{"formula": "Sr2RhAs2", "sg": "C2/m", "xc": "r2SCAN+rVV10", "density of states at the Fermi level [per eV per atom]": 0.53}
{"formula": "PbSnTeO6", "sg": "P-31c", "xc": "r²SCAN", "electron occupation of the 5p subshell per tin atom": 0.9, "band center ε_5p − E_VBM of occupied Sn states [eV]": -4.47, "electron occupation of the 5s subshell per tellurium atom": 0.7, "band center ε_5s − E_VBM of occupied Te states [eV]": -10.06, "electron occupation of the 5p subshell per tellurium atom": 1.3, "band center ε_5p − E_VBM of occupied Te states [eV]": -5.73}
{"formula": "Y2ScRu3", "sg": "Cmmm", "xc": "r²SCAN", "real part ε1 of the complex permittivity for 633 nm light": 1.7, "imaginary part of the relative permittivity at 633 nm": 11}
{"formula": "WFe4Pt5", "sg": "P4/mmm", "xc": "r²SCAN", "magnetic moment per atom [μ_B/atom]": 0.0}